The (10-1) surface of LiMo2SbO8 (C2/c) (ending in 2 O over O, from the bulk band edges) was studied in r2SCAN, where its electron affinity equals 5.39 eV.

Within r2SCAN with HSE06 band edges, a Si vacancy defect (Vac_Si) in Ca2Mg2GeSi (P4mm, No. 99) (under the most favorable growth conditions for the defect) (remark: further charges may be stable) is found to have a formation energy with Fermi level at valence band top (charge +2) of 0.93 eV, a formation energy with Fermi level at valence band top (charge +1) of 1.38 eV and a formation energy with Fermi level at valence band top (charge 0) of 1.87 eV.

Fe incorporated on the Sb sublattice (Fe_Sb) in Ba2GeSb4S10 (P42/mbc, No. 135) (Wyck. 8h, x/a = 0.04, y/b = 0.84, z/c = 0) was studied in r2SCAN+rVV10 with HSE06 band edges, where its unpaired electrons (charge +1) equals 4, its unpaired electrons (charge 0) equals 5, its unpaired electrons (charge -1) equals 4 and its unpaired electrons (charge -3) equals 4.

Within HSE06, N on O's site in rutile GeO2 (P42/mnm) is found to have a zero phonon line (hole capture at charge -1) of 2.26 eV, a relaxation energy (hole capture at charge -1) of 1.14 eV, a mean phonon energy (hole capture at charge -1) of 69 meV, a lower bound on the Huang Rhys factor (hole capture at charge -1) of 16.4, a classical barrier to nonradiative capture (hole capture at charge -1) of 0.28 eV and an emission peak if radiative (hole capture at charge -1) of 1.12 eV.